At the optB88-vdW//rev-vdW-DF2 level, the reaction Al(N(CH3)2)(EtCp)* → Al(N(CH3)2)* + (EtCp)* on Al-terminated NiAl(100) (remark: the same calculation in rev-vdW-DF2 missed its lab check; an adsorbate's ring lies on the surface, and has nearly left its metal; the barrier may be far too high, as the top wasn't joined to the reactant; no saddle, as the path falls straight to the products) shows an energy barrier of the proposed pathway from the adsorbed reactant of 0.84 eV. At the r2SCAN level, an In atom (bonded to 5 O; 3.04 Å from the defect) at an O vacancy with one H 2.3 Å away (charge +1; as H on metal; the missing O was bonded to 1 In, 1 Ga and 2 Zn; the metals nearest to the vacant site are Ga at 2.0 Å, Zn at 2.2 Å, Zn at 2.4 Å, In at 3.0 Å and Ga at 3.1 Å) in amorphous InGaZnO4 (a-InGaZnO4) (remark: such values missed their lab check, which had only other elements; a learned potential made the glass) shows a ¹¹⁵In quadrupolar coupling constant C_Q of -182 MHz and an EFG tensor asymmetry of 0.47. According to r2SCAN, vacancy-mediated migration of titanium in AlOs [Pm-3m] (starting from Ti_Os + V_Os, lowest-energy pair with Ti moved to the Al site) has a Q_Bader(Ti), lowest-energy state of 1.47 e, a magnetic moment of Ti in the lowest-energy state of 0 μB, a relaxation volume in the lowest-energy state of 3.9 Å^3, a d_min(Ti-Os) in the lowest-energy configuration of 2.53 Å and a d_min(Ti-Al) in the lowest-energy configuration of 2.81 Å. At the r2SCAN level, nitrogen at a substitutional site neighboring nitrogen at a substitutional site in germanium (at the measured lattice, charge 0, D3d symmetry, local vibrational mode: the highest of 3, shared by the defect's N and N, 2-fold degenerate) (remark: a nearby empty level may soften the modes too much; the cell may be too small) shows a harmonic vibrational wavenumber of 563 cm-1, an ω_harm (64-site cell, 1 k-point) of 585 cm-1 and an ω_harm (¹⁴N → ¹⁵N at both defect N sites) of 545 cm-1. At the RPBE on rescaled r2SCAN geometries level, a free-standing (001) slab, 0.39 nm thick, of ditungsten nitride [I41/amd] (6 atomic layers, W termination top and bottom, bulk-truncated d_12(W–N) = 0.14 Å) (remark: not checked against measurements) shows an excess energy with respect to bulk at 0 K of 0.601 eV per atom and a (E − E_bulk)/A at 0 K (A the nominal surface area) of 1.54 J m⁻². At the PBEsol level, the band of the Si-O stretch of OH bonded to Si (mixed with the bend of OH bonded to Si; motion of the slab's own bonds; the higher in wavenumber of 2 such; 3 modes per cell) at the reacting site before the step O-H* + HfCl4 → O-HfCl3* + HCl on Si0.5Ge0.5(100), with OH on each dimer's Si and H on its Ge, on alternate sides of the row (1.2 nm² cell) (remark: not checked against measurements; one random arrangement of the alloy; rough, from few k-points) shows an I_IR per cell (in-plane, x + y) of 280 km/mol. At the r2SCAN+rVV10 level, one HF molecule on free-standing monolayer h-BN with a pyrene-shaped 16-atom pore (four fused rings) whose 10 edge atoms are each terminated by one H (relaxed defect with distinct sides, one designated upper) (remark: r2SCAN+rVV10 missed its lab check on the few such cases measured; only a gas that has settled in a well meets a barrier) shows a transition-state energy E_TS for crossing the membrane, relative to the free gas of -0.206 eV. According to r2SCAN on HSE06 geometries, an interstitial fluorine atom neighboring boron on the gallium site in gallium nitride (charge 0, spin 1/2, about Cs symmetry, nucleus: B with 1 F at 1.38 Å and 3 N at 1.62 to 1.63 Å, part of the defect, 3.38 Å from the atom with the most spin) (remark: in a test radical the isotropic part was over 25% off the all-electron value) has an isotropic ¹¹B hyperfine coupling constant of 10.1 MHz and a dipolar hyperfine coupling T of ¹¹B (A∥ = a_iso + 2T) of 2.74 MHz. According to PBEsol, the Mn-substituted Σ5 (210)[001] STGB (Ru site) of CsCl-type RuAl (solute coverage of 0.84 nm⁻²) has a μ(Mn solute) of 2.85 μB. At the HSE06 level, a vacant O site with NH introduced, near the interface of amorphous HfO2 on amorphous Al2O3 (within non-crystalline Al2O3, 0.1 Å from interface no. 1) (remark: one site in one model) shows a total spin magnetic moment (q = -1) of 1 μB and a largest atomic Hirshfeld spin population, on Al, charge state -1 of 0.23 μB. At the LAK on r2SCAN geometries level, an O atom (bonded to 3 Ga; 2.95 Å from the defect) at an O vacancy with one H 3.9 Å away (charge +1; as H on metal; the missing O was bonded to 3 Ga; the metals nearest to the vacant site are Ga at 1.8 Å, Ga at 2.1 Å, Ga at 2.4 Å, Ga at 2.9 Å and Ga at 3.2 Å) in amorphous GaZnO_x (Ga/Zn = 5/1) (remark: such values missed their lab check; a learned potential made the glass) shows a ¹⁷O NMR quadrupolar coupling parameter C_Q of 4.99 MHz. At the r2SCAN+rVV10 level, one Ar atom on free-standing monolayer h-BN with a ten-atom pore (two fused rings) whose 8 edge atoms are each terminated by one H (transition state for passage through the defect, whose two faces differ after relaxation, one taken as the upper) shows an opening enlargement, mean lateral displacement of the nearest N atoms away from the guest of 0.07 Å. At the LAK on r2SCAN geometries level, an O atom (bonded to 3 In and 1 Ga; to 2 In and 1 Ga without the defect; 3.65 Å from the defect) at an O vacancy holding two H (charge +2; as one H on metal and a hydroxyl; the missing O was bonded to 3 In and 1 Ga; nearest metals In at 2.1 Å, Ga at 2.2 Å, In at 2.2 Å, In at 2.5 Å and In at 3.4 Å) in amorphous InGaO_x (In/Ga = 3/1) (remark: such values missed their lab check; a learned potential made the glass) shows a ¹⁷O NMR quadrupolar coupling parameter C_Q of -2.89 MHz. At the PBEsol level, monolayer NbOBr2 in the NbOI2 structure (at +2% strain along the halogen-bridged axis with the other axis held, uniform polarization reversal at fixed lattice) (remark: not checked against measurements) shows a switching energy barrier of 9.99 meV per 8-atom cell. According to rev-vdW-DF2, cyclo[CH(SiH3)CHCHCHCH]* on NiSi(010), mixed Ni/Si termination, indexed with b < a < c (remark: this method missed its lab check) has an adsorption energy, with more negative values meaning stronger binding of -2.68 eV and a formation energy taking SiH4(g), CH4(g) and H2(g) as reference states of 3.31 eV. At the harmonic transition-state theory on RPBE//rev-vdW-DF2 level, the surface reaction CH3CH(CH3)OH(ads) → CH3CH(CH2)OH(ads) + H(ads) on Rh(111) precovered with 1.9 ethylcyclopentadienyl groups per nm² (supercell area of 1.57 nm²) (remark: may be too fast, as any rise to the separated fragments isn't counted) shows a log10 k_f(200 °C) in s⁻¹ of 3.1, a log10 k_f(300 °C) in s⁻¹ of 4.7 and a log10 k_f(400 °C) in s⁻¹ of 5.9. At the r2SCAN on HSE06 geometries level, Ni on Zn's site in wurtzite ZnO [P63mc] (charge 0, spin 1, about Cs symmetry, nucleus: O with 3 Zn at 1.96 to 1.97 Å and 1 Ni at 1.99 Å, 1.99 Å from the atom with the most spin) (remark: rough, as it's sensitive to the k-mesh; in a test radical the isotropic part was over 25% off the all-electron value) shows a ¹⁷O isotropic hyperfine coupling constant of -3.98 MHz and a ¹⁷O anisotropic HFCC A_aniso (A∥ = A_iso + 2A_aniso) of 1.52 MHz. According to r2SCAN+rVV10, ZnO, layered hexagonal, buckling suppressed by constraint, Ce dopant on 2.08% and compensating V_cation on 2.08% of cation sites (unstressed, disorder represented by a single Zn46CeO48 quasirandom cell) (remark: not checked against measurements) has an energy above the wurtzite phase of 110.1 meV per formula unit. According to ωB97X-D3(BJ), the gas-phase ligand-exchange reaction Ga(C2H5)3 + In(CH3)3 → Ga(C2H5)2(CH3) + In(C2H5)(CH3)2 has a distance between the newly bonded Ga and C atoms in the first product of 1.97 Å, a Mayer bond index for the Ga-C bond formed in the first product of 1.05, a partial atomic charge (Hirshfeld) on Ga in product 1 of 0.51 e, a distance between the newly bonded In and C atoms in the second product of 2.16 Å, a MBO(In–C) for the new bond in the second product of 0.97 and a Hirshfeld charge at the In center of the second product of 0.59 e. At the r2SCAN+rVV10 level, the band of the Hf-N stretch of N bonded to two C and Hf (mixed with the rock of CH3 bonded to N; symmetric N-C stretch of CH3 bonded to N; one mode per cell) at the reacting site after the step O-Hf(C5H5)(NMe2)2* → O-HfH(C5H5)(NMe2)* + MeN=CH2 (earlier: HfCp(NMe2)3 binds at O-H and loses NMe2 as HNMe2) on α-cristobalite SiO2(101) with 4.9 single silanols per nm² (1.6 nm² cell) (remark: not checked against measurements; the product may have lower forms) shows an IR intensity per cell with the field normal to the surface of 2.1 km/mol. At the r2SCAN level, monoclinic (P21/c) HfO2 with Si on 6.25% of the cation sites and Sn on 6.25% of the cation sites (stress-free, one quasi-random Hf28Si2Sn2O64 cell) (remark: not checked against measurements; the polar phase is strongly distorted) shows an E − E_Pca2_1 of -38.4 meV per formula unit. According to r2SCAN ΔSCF on HSE06 geometries, a Si atom (bonded to 4 Si at 2.35 to 2.63 Å; 2.1 Å from the defect's centre; 1.0 Å into the Si0.5Ge0.5 from the interface) at a Si vacancy (charge -2; 2.1 Å into the Si0.5Ge0.5 from the interface) in a stack of pseudomorphic Si0.5Ge0.5 on Si(001) (remark: atoms' shifts narrowly missed their lab check; one small model of the interface; the frozen core made Si's shifts 12% too large in test molecules) has a defect-induced shift in the Si 2p binding energy of the same atom of -0.74 eV. According to r2SCAN, a Ga atom (bonded to 4 O; to 5 O without the defect; 2.82 Å from the defect) at interstitial H (charge -1; as H on metal; nearest metals Ga at 1.6 Å, In at 2.1 Å, Ga at 2.8 Å, Ga at 2.8 Å and Ga at 2.8 Å) in amorphous In-Ga oxide (In:Ga = 1:2) (remark: not checked against measurements; a learned potential made the glass; usually not the lowest form at this charge; without the cell's charged background, about 0.2 eV higher per unit of positive charge; with the core hole its sign may differ) has a Ga 1s binding energy shift in the initial-state approximation, relative to the Ga mean in the pristine film of 0.03 eV and a ΔE_B(Ga 1s, initial state) with respect to the same site in the defect-free cell of -0.10 eV. At the PBEsol (partly with r2SCAN force constants) + T-matrix and Boltzmann transport level, titanium on the magnesium site in magnesium oxide (q = +1, 1 unpaired spin, defect density 1e20 cm⁻³, without phonon-carrier scattering) (remark: the same calculation in r2SCAN missed its lab check on dopants that give free carriers; the defect's scattering is probably a little low; leaves out scattering by the defect's spin or reorientation; sensitive to a small gap between the defect's levels) shows a reduction in lattice thermal conductivity at 300 K of 12 % and an extra thermal resistivity at T = 300 K of 2.5 m K/kW.